Simulation summary

HISS predicts that RhPdAs [P4/nmm] has a calculated band gap of 0.00 eV. rVV10 gives the (110) surface of V2WRh [P4/mmm] (8.6 Å film) a work function of 4.92 eV. r2SCAN meta-GGA gives Sc6AgTe2 [P-62m, No. 189] a lattice constant a of 7.848 Å, a lattice constant c of 3.822 Å, a density of 5.155 g/cm³, a mean distance to the nearest neighbour of 2.913 Å and a shortest distance between two atoms of 2.763 Å. GGA-PBEsol gives Ti2MoNi [P4/mmm, No. 123] a bulk modulus of 176 GPa.